Simulation summary

compound, symmetry, case, method, remark, result, observed
R8 elemental silicon, -, -, PBE, -, density 2.551 g/cm³; mean distance to the nearest neighbour 2.370 Å; lattice constant a 9.454 Å; lattice constant c 5.669 Å; shortest distance from Si to another atom 2.365 Å, Si (Fd-3m): density = 2.33 g/cm³ (bulk)
ordered Si₀.₅Ge₀.₅, #119, "(001) in-plane biaxial strain of -2.4%, no out-of-plane cell relaxation", PBEsol, doubtful: the gap is so narrow that the bands may be inverted, hole mass (harmonic mean over directions) 0.156 m_e, -
cubic rubidium magnesium trifluoride, -, -, PBE, -, volume 14.0 Å³/atom, -
CsSnIBr₂, #123, [110] axis strained uniaxially by +2%, PBE, -, "energy relative to the unstrained cell 1.045 meV/atom; uniaxial stress, positive in tension 0.390 GPa", -
K2AgNiF6, Fm-3m, -, PBE, -, volume 15.1 Å³/atom, -
In₂GaSe₄, -, "sheet, isotropic in-plane strain of +3%", PBE+D3(BJ), -, density of states within about 0.2 eV of the Fermi level 0.414 states/eV per atom, -
wurtzite AlN, P63mc, -, LDA, -, elastic Debye temperature 942.6 K, Debye temperature = 1150 K (wurtzite)
MgCr₂P₄O₁₄, #2, -, r²SCAN, -, net moment 0.29 μB/atom, -
Ba2Hf2P3F3, P-6m2, -, PET-MAD-S 1.6 (machine-learned potential), -, lowest optical phonon at the zone centre (negative if imaginary) 16.77 cm⁻¹, -
Th2Ag, I4/mcm, -, PET-OMat-S (machine-learned potential), -, elastic constant C44 23.70 GPa; Poisson's ratio (Hill average) 0.384; longitudinal speed of sound in a polycrystal 2.907 km/s; transverse speed of sound in a polycrystal 1.261 km/s; elastic Debye temperature 139.2 K, -
ceria (ceric oxide), -, -, MACE-MPA-0 (machine-learned potential), -, energy of formation -3.62 eV/atom, "formation enthalpy = -1090.4 kJ/mol (cubic, 298 K)"
MgScSe₂I, #119, -, r²SCAN, -, calculated smallest direct gap 2.308 eV, -
Al₂NP, #156, -, PET-OMAD-S (machine-learned potential), -, elastic constant C44 37.46 GPa, -
PbTiO3, R3m, on the lattice of BaTiO3, GW (G₀W₀@PBE), "doubtful: the step to a band edge, which was taken from another method's bands, may not hold here", calculated band gap 3.92 eV, -
thallium indium sulfide-II, -, +6.75% [0001]/[112̄0] shear strain, PBEsol, without LO-TO splitting, top optical phonon 274 cm-1, -
GeSiO4, P-421m, +2.4% biaxial strain in the (100) plane, rigid-ion Morse (force field), -, "energy relative to the unstrained cell 17.65 meV/atom; mean in-plane stress, positive in tension 12.85 GPa", -